DFT results

[PBE] PbSnSbBi in R3m, at 0.5 GPa: change in volume = -1.472 %